Relaxed structures from a DFT study of an O vacancy near the interface of HfO2/SiO2 on Si(001) (model 2)

They can include metastable forms and reference structures, such as a clean host or a free molecule. Learned potentials proposed many of the starting structures, and made any amorphous part.

A periodic cell (H8Hf66O259Si244, charge +2), relaxed in HSE06:
577
Lattice="10.8885 10.8885 0 -10.8885 10.8885 0 -0.2638 -0.329 39.0348" pbc="T T T"
O -2.935 7.973 0.215
O 7.961 7.987 0.197
O 2.735 8.085 0.283
O 2.737 18.948 0.272
O -8.209 13.472 0.364
O 2.669 13.457 0.373
Si 1.637 6.92 0.616
Si -1.875 9.168 0.589
Si 9.03 9.173 0.569
Si 1.649 17.782 0.639
Si -1.912 3.432 0.748
Si -4.047 6.871 0.697
Si 6.842 6.893 0.685
Si -9.298 12.319 0.736
Si -3.534 12.517 0.681
Si 7.365 12.507 0.656
Si -7.044 9.178 0.751
Si 3.843 9.199 0.763
Si 1.577 12.324 0.8
Si -1.913 14.322 0.762
Si -7.14 14.614 0.815
Si 3.763 14.585 0.805
Si -0.12 8.026 1.769
Si -0.115 18.909 1.761
Si -2.859 5.23 1.929
Si -5.426 13.414 1.873
Si 5.473 13.393 1.872
Si -2.864 16.132 1.921
Si -0.109 2.522 1.968
Si -8.217 10.721 2.039
Si -0.117 13.426 2.005
Si 2.607 5.318 2.071
Si -5.523 8.022 2.093
Si 5.367 8.032 2.092
Si 2.674 10.723 2.075
Si 8.096 10.748 2.051
Si -2.801 10.752 2.066
Si 2.634 16.189 2.076
Si -1.424 6.624 3.214
Si -1.424 17.516 3.21
Si 1.209 3.936 3.346
Si 1.216 9.335 3.284
Si -6.795 12.081 3.311
Si 4.105 12.079 3.329
Si -4.193 14.806 3.33
Si 6.698 14.792 3.332
Si 1.22 20.226 3.268
Si 4.021 6.623 3.406
Si -4.193 9.42 3.411
Si 6.703 9.423 3.407
Si -1.37 12.023 3.409
Si 9.526 12.022 3.392
Si 1.221 14.83 3.362
Si 4.028 17.505 3.414
Si -2.775 7.985 4.636
Si -8.223 13.45 4.633
Si 2.671 13.449 4.644
Si -2.774 18.875 4.635
Si -0.127 5.296 4.687
Si 2.603 7.997 4.669
Si -0.049 10.664 4.745
Si -2.796 13.433 4.665
Si 8.101 13.424 4.664
Si -5.529 16.13 4.732
Si 5.367 16.123 4.736
Si -0.125 16.194 4.687
Si 2.602 18.887 4.662
Si -0.046 21.551 4.735
Si -5.545 10.742 4.765
Si 5.354 10.737 4.774
Si -1.458 3.906 6.039
Si -4.138 6.624 6.02
Si 1.268 6.628 6.034
Si -6.928 9.347 6.048
Si -9.558 12.064 6.016
Si 1.332 12.064 6.022
Si -1.458 14.8 6.036
Si -4.141 17.514 6.018
Si 1.265 17.525 6.034
Si -1.441 9.318 6.061
Si 3.964 9.344 6.053
Si -4.148 12.096 6.06
Si 6.749 12.092 6.067
Si -6.899 14.782 6.066
Si 3.992 14.783 6.072
Si -1.437 20.207 6.058
Si -0.058 2.531 7.359
Si -2.809 5.264 7.401
Si 2.625 5.27 7.4
Si -5.536 7.97 7.368
Si -0.076 7.966 7.414
Si 5.355 7.967 7.374
Si -8.253 10.709 7.421
Si -2.808 10.703 7.396
Si 2.637 10.707 7.422
Si 8.086 10.697 7.403
Si -5.509 13.44 7.419
Si -0.061 13.424 7.356
Si 5.382 13.438 7.42
Si -2.811 16.154 7.4
Si 2.622 16.163 7.396
Si -0.078 18.856 7.418
Si 1.279 3.892 8.743
Si -4.173 9.321 8.73
Si 6.718 9.314 8.738
Si -6.865 12.057 8.745
Si -1.428 12.071 8.726
Si 4.022 12.057 8.745
Si 9.464 12.067 8.731
Si 1.272 14.787 8.738
Si -1.442 6.605 8.754
Si 3.996 6.621 8.763
Si 1.273 9.334 8.77
Si -4.153 14.806 8.783
Si 6.735 14.806 8.782
Si -1.446 17.493 8.758
Si 3.993 17.514 8.756
Si 1.272 20.224 8.771
Si -0.1 5.234 10.101
Si -2.81 7.964 10.096
Si 2.642 7.986 10.142
Si -5.522 10.677 10.086
Si -0.13 10.672 10.096
Si 5.365 10.677 10.084
Si -8.219 13.428 10.079
Si 2.66 13.432 10.07
Si -2.745 13.45 10.115
Si 8.144 13.451 10.113
Si -0.105 16.121 10.107
Si -5.535 16.153 10.132
Si 5.349 16.156 10.123
Si -2.811 18.843 10.112
Si 2.641 18.874 10.14
Si -0.129 21.555 10.102
Si 1.236 6.597 11.444
Si -9.615 12.046 11.352
Si -4.118 12.033 11.376
Si 6.768 12.035 11.372
Si 1.263 12.057 11.35
Si 1.232 17.488 11.445
Si -1.407 3.916 11.546
Si -4.156 6.615 11.468
Si -6.864 9.35 11.494
Si -1.487 9.315 11.491
Si 4.023 9.355 11.496
Si -6.866 14.761 11.481
Si 4.011 14.766 11.467
Si -4.158 17.495 11.492
Si -1.486 20.198 11.5
Si -1.412 14.801 11.556
Si -8.305 10.737 12.75
Si 2.58 10.753 12.743
Si 5.443 13.36 12.734
Si 0.033 2.489 12.792
Si 2.606 5.247 12.779
Si -0.146 7.918 12.837
Si -5.459 8.001 12.844
Si -2.851 10.708 12.829
Si 8.036 10.713 12.823
Si -5.431 13.353 12.754
Si 0.021 13.373 12.809
Si 2.598 16.132 12.775
Si -2.844 5.271 12.892
Si 5.425 8.011 12.854
Si -2.845 16.142 12.921
Si -0.145 18.8 12.851
Si 4.009 6.605 14.073
Si 1.256 9.336 14.069
Si -1.392 12.024 14.109
Si 9.503 12.038 14.083
Si -6.912 12.098 14.062
Si 3.971 12.115 14.059
Si 4.015 17.479 14.06
Si 1.263 20.212 14.089
Si 1.385 3.813 14.216
Si -4.146 14.651 14.248
Si 1.375 14.707 14.224
Si 6.729 14.677 14.199
Si -1.547 6.656 14.32
Si -4.216 9.432 14.299
Si 6.673 9.446 14.303
Si -1.547 17.538 14.339
Si -0.361 4.892 15.333
Si -8.06 8.128 15.34
Si 2.814 8.159 15.334
Si -5.916 15.768 15.286
Si 4.964 15.752 15.287
Si -0.245 10.487 15.433
Si -7.465 13.975 15.38
Si 3.394 13.973 15.399
Si -0.369 15.77 15.366
Si -0.236 21.401 15.42
Si -2.51 2.63 15.485
Si -5.999 10.492 15.5
Si 4.886 10.515 15.498
Si -2.495 13.476 15.564
Si -2.605 8.407 15.683
Si 8.295 8.424 15.678
O -1.469 3.823 15.877
O -7.007 9.257 15.892
O 3.874 9.282 15.88
O -1.461 14.687 15.92
O -1.369 9.423 16.019
O -1.356 20.333 15.996
O 2.074 7.477 16.618
H -10.483 11.149 16.604
H 0.403 11.117 16.617
O 2.155 18.263 16.626
O 0.395 5.347 16.683
H -5.632 16.114 16.708
H 5.267 16.103 16.705
O 0.382 16.224 16.721
O 5.085 11.272 16.94
O 8.026 12.737 16.875
O -6.979 13.576 16.932
O -5.769 11.227 16.951
O -2.766 12.673 16.977
O 3.784 13.573 16.98
O -3.309 8.23 17.194
O 7.615 8.267 17.191
Si 1.169 6.473 17.465
Si 1.188 17.337 17.488
Si -6.18 12.52 17.848
Si 4.658 12.539 17.858
O -0.001 7.362 18.161
O 0.066 18.288 18.164
Si 7.594 12.313 18.369
O 2.112 5.61 18.466
O 7.51 10.683 18.47
Si -3.244 12.218 18.454
Si -3.374 8.961 18.63
Si 7.622 9.085 18.59
O -3.27 10.569 18.576
O -4.755 12.839 18.605
O 6.087 12.945 18.565
O 2.044 16.443 18.557
O 4.017 7.273 19.006
O -7.283 12.35 19.046
O 3.61 12.266 19.093
O -7.152 7.367 19.154
O -2.191 1.954 19.446
O 4.215 9.834 19.367
O -6.785 9.922 19.389
O -1.884 19.633 19.394
O -4.679 8.433 19.497
O 6.42 8.445 19.533
Si 3.087 6.093 19.635
Si -0.546 7.799 19.587
O -2.148 8.297 19.557
O -2.226 12.764 19.613
Si -0.513 18.799 19.555
Si 3.029 16.913 19.717
Si 4.817 8.414 19.824
Si -6.261 8.499 19.871
O 4.106 4.996 20.214
Si 3.717 11.117 20.189
Si -7.298 11.228 20.17
O 4.219 15.953 20.18
O 0.498 8.736 20.309
O -1.043 17.479 20.436
O 0.698 19.441 20.372
O -0.853 6.465 20.515
O -0.396 14.563 20.526
O -0.337 3.618 20.634
O -4.102 5.618 20.725
O -4.196 16.593 20.691
Si -1.26 2.261 20.757
O 2.045 6.514 20.836
O -8.719 10.865 20.844
Si -1.152 13.126 20.789
O 2.316 10.666 20.945
O -0.036 11.922 20.926
O 2.014 17.115 21.026
O -0.287 0.961 21.099
Si -5.535 15.868 21.233
O 4.231 8.203 21.342
Si 5.391 15.932 21.298
Hf -2.673 6.736 21.434
O -6.773 8.329 21.439
O 4.669 11.525 21.401
O -6.304 11.603 21.38
Hf 2.008 8.416 21.623
Hf 0.127 16.12 21.606
Hf -2.744 17.522 21.588
O -5.286 14.345 21.662
Hf 0.192 5.125 21.85
O 6.971 10.343 21.827
O -3.873 10.56 21.78
Si -9.881 11.319 21.908
Si 1.118 11.36 21.905
Hf 1.942 19.107 21.876
O -2.257 2.43 22.029
O 5.334 14.475 21.958
O -1.766 8.767 22.278
O -1.835 13.227 22.266
O -1.85 19.497 22.331
O -4.055 7.984 22.43
Si -5.258 11.138 22.47
O -1.861 5.408 22.611
O 6.773 7.785 22.612
Si 5.614 10.957 22.554
O -1.77 16.189 22.605
O -5.815 5.933 22.695
Si -3.211 9.379 22.663
O -10.067 9.855 22.701
O 0.778 9.949 22.686
O 5.024 5.613 22.757
Si 7.584 9.209 22.784
O 0.529 7.219 22.919
O -9.312 12.391 22.936
O 1.676 12.461 22.909
O 0.545 18.072 22.944
O 1.947 4.91 23.115
O 0.337 14.946 23.158
O -0.174 3.714 23.258
O 2.832 8.041 23.439
Hf -5.875 7.894 23.493
O 5.08 9.711 23.46
O -5.733 9.932 23.457
O -4.89 12.338 23.503
Hf 4.854 7.677 23.587
O 6.037 12.112 23.575
Hf -5.467 14.459 23.603
Hf -2.125 3.476 23.662
O -7.865 7.779 23.771
Hf 4.933 14.908 23.838
Hf -0.426 8.757 23.908
Hf -1.632 14.302 23.895
O 2.952 15.753 24.036
Hf -0.487 19.562 23.95
Hf 1.575 3.085 24.13
O -3.155 9.862 24.208
O -3.616 14.819 24.207
O -3.987 4.055 24.287
O 7.737 9.772 24.289
O -7.197 13.716 24.317
Hf 1.763 13.971 24.257
Hf 1.944 6.46 24.449
O 3.789 13.428 24.551
O -1.977 7.641 24.82
O -1.923 18.472 24.908
Hf 2.267 17.309 25.139
O 3.775 6.573 25.21
O 6.117 7.518 25.247
O -2.578 12.789 25.24
O 8.302 12.845 25.181
O -0.081 13.327 25.164
O -4.979 7.438 25.296
O -0.084 10.212 25.322
Hf -4.216 11.419 25.293
Hf 6.679 11.405 25.323
O -0.156 21.049 25.328
O 0.159 2.277 25.422
O 0.575 5.3 25.435
O 0.652 7.806 25.529
O 0.713 16.093 25.554
O 0.648 18.645 25.599
O -1.801 4.43 25.674
O -5.588 15.365 25.785
O -1.757 15.382 25.859
O 2.125 3.626 26.104
Hf -1.024 6.295 26.081
O 5.187 15.366 26.106
Hf -3.248 8.644 26.181
Hf -1.068 11.751 26.249
O -5.043 12.968 26.198
Hf -0.909 17.213 26.163
Hf -1.073 0.904 26.279
Hf -3.656 3.638 26.349
Hf 7.553 8.634 26.287
O 2.065 14.121 26.272
O -5.251 10.12 26.382
O 5.658 10.067 26.399
O 5.888 12.885 26.394
Hf -6.949 13.839 26.406
Hf -3.665 14.572 26.357
O -2.701 10.57 26.545
O 8.207 10.578 26.576
Hf 3.962 13.61 26.65
O 3.407 17.384 26.721
Hf 5.214 6.384 26.751
O -8.05 9.367 26.891
Hf 0.248 3.729 26.996
Hf 0.981 9.295 27.027
Hf 0.947 20.267 26.972
Hf -5.483 6.34 27.099
Hf 0.268 14.589 27.126
O -1.617 7.921 27.278
O 2.912 8.996 27.326
O -7.544 12.124 27.29
O -3.636 5.328 27.407
O 3.317 11.853 27.357
O -1.774 18.622 27.41
O -3.983 16.205 27.489
O -1.147 2.375 27.69
O -1.132 13.217 27.661
O 0.108 0.096 27.832
O -4.162 7.816 27.771
O 6.386 7.847 27.768
O 0.046 10.912 27.837
O -0.502 5.527 27.889
O -0.28 16.404 27.947
Hf -6.581 10.335 27.958
Hf 4.511 10.229 28.107
O 3.843 6.398 28.241
O -3.612 13.801 28.299
O 7.289 13.798 28.329
O -6.973 14.625 28.319
O 1.159 2.8 28.505
O 0.759 8.041 28.544
O 3.731 14.342 28.54
O 0.806 18.899 28.478
O 1.108 13.56 28.64
O -6.357 8.381 28.979
O 6.525 10.201 29.035
O -4.515 10.312 28.978
O -5.484 5.707 29.157
Hf -1.071 7.232 29.227
Hf -7.915 13.031 29.219
Hf 2.72 7.879 29.289
Hf 2.821 12.557 29.337
Hf -0.963 18.073 29.29
Hf -0.302 1.425 29.435
Hf -8.275 7.93 29.412
O -8.354 10.003 29.424
O -6.302 11.837 29.41
O 4.728 11.833 29.39
Hf -3.8 4.55 29.456
O 2.463 10.384 29.476
Hf -0.41 12.248 29.462
Hf -3.733 15.491 29.501
O 4.507 8.724 29.582
O 8.702 11.685 29.632
Hf 6.706 12.218 29.561
Hf -4.315 12.338 29.578
Hf -4.375 8.549 29.655
O -2.332 11.732 29.653
Hf 6.466 8.272 29.794
O -2.094 16.507 29.829
O 5.932 6.151 29.944
Hf 4.153 4.99 30.008
O -2.396 5.874 29.962
O -2.332 8.686 29.963
O -2.277 19.415 30.06
O -5.263 14.197 30.237
O 5.701 14.057 30.332
Hf 4.032 15.423 30.273
O 2.766 16.978 30.308
O 2.706 6.188 30.502
O -9.286 12.223 30.485
O 1.333 12.193 30.655
O 2.887 3.471 30.831
O -0.141 6.472 30.849
O -0.434 10.542 30.849
O 10.591 10.562 30.813
O -0.346 2.944 30.977
O -0.095 17.357 30.955
O 1.823 8.338 31.111
O -0.521 13.774 31.084
O 2.864 14.011 31.092
O -2.953 3.778 31.206
O 1.873 19.188 31.23
Hf -9.179 10.322 31.297
Hf 8.601 10.363 31.268
Hf -2.38 10.487 31.334
O -3.082 14.784 31.343
Hf 1.615 10.275 31.37
Hf -1.22 4.828 31.512
O 7.138 12.003 31.518
O -3.909 12.118 31.514
O -4.127 9.29 31.618
Hf -1.23 15.677 31.583
O 6.827 9.229 31.659
Hf 1.382 2.852 32.025
O 5.22 15.81 32.015
O -5.921 15.77 32.122
Hf 1.523 6.615 32.225
O -7.428 10.407 32.163
O 3.392 10.552 32.154
Hf 1.207 13.593 32.162
Hf 6.338 13.746 32.331
Hf -4.777 13.901 32.325
Hf 1.549 17.402 32.258
O 0.745 4.69 32.475
O 0.74 15.509 32.502
O -5.563 7.579 32.638
O 5.345 7.536 32.651
O -6.234 12.634 32.85
O -9.668 11.748 32.923
O 4.862 12.58 32.937
Si -6.049 6.093 33.118
Si 6.221 8.814 33.123
Si -4.685 8.862 33.108
O 1.096 11.611 33.067
O -1.906 5.385 33.241
Si 4.723 6.118 33.181
O 8.928 10.379 33.232
O 3.247 16.994 33.198
O 3.144 6.304 33.326
O -2.075 10.497 33.294
Si -6.636 11.158 33.335
O -1.888 16.303 33.309
Si 4.273 11.151 33.35
O 0.586 7.744 33.548
O 0.631 18.397 33.644
O 5.375 10.031 33.762
O -5.46 10.117 33.769
O -3.446 8.492 34.086
O 7.451 8.478 34.131
O -4.35 14.311 34.18
O 6.686 14.315 34.168
O 1.601 2.733 34.392
O -5.236 5.832 34.462
O 5.567 5.843 34.513
Si -9.158 11.939 34.458
Si 1.717 11.854 34.548
O 1.527 13.538 34.453
Si -2.35 9.606 34.624
Si 8.602 9.561 34.597
O -7.665 11.379 34.606
O 3.247 11.401 34.622
Si -1.635 5.214 34.822
Si -1.672 16.078 34.887
O -0.698 3.887 35.003
Si 0.058 7.743 35.063
O -0.737 14.741 35.052
Si 0.062 18.525 35.14
Si -4.447 4.625 35.203
O -0.962 8.996 35.205
Si -4.53 15.513 35.225
O -0.909 19.816 35.188
O -0.833 6.452 35.424
Si 0.793 3.649 35.555
O -10.092 11.375 35.626
Si 0.748 14.485 35.612
O -0.875 17.286 35.568
O -2.985 5.103 35.689
O -3.049 15.942 35.701
O 1.615 4.986 35.778
O 7.951 10.398 35.831
O 0.86 11.286 35.765
O 1.601 15.809 35.809
O -3.041 10.372 35.877
O 1.34 7.615 36.079
O 1.346 18.435 36.15
O -5.444 15.194 36.505
O 5.506 15.193 36.468
Si 1.919 6.249 36.767
Si 1.931 17.06 36.809
O 0.721 2.725 36.871
O 0.678 13.57 36.931
Si 0.251 1.174 37.007
O 3.532 6.233 36.965
O 3.548 17.051 36.965
O -1.343 1.087 37.095
O -1.371 11.932 37.077
Si 0.225 12.014 37.08
Si -2.556 10.853 37.342
Si 8.378 10.869 37.318
Si 4.662 5.226 37.577
Si 4.7 16.062 37.567
O 7.147 11.565 38.128
O 1.111 5.968 38.153
O -1.907 9.634 38.206
O 9.014 9.645 38.189
O -3.766 11.572 38.158
O 1.138 16.772 38.197
O -10 11.378 38.309
H -1.805 3.492 38.397
O -5.12 6.04 38.406
O 5.758 6.081 38.395
O 0.813 11.351 38.41
H -1.799 14.361 38.407
O 3.925 4.144 38.491
O 3.977 14.951 38.461
H -6.679 9.435 38.573
H 4.203 9.469 38.589
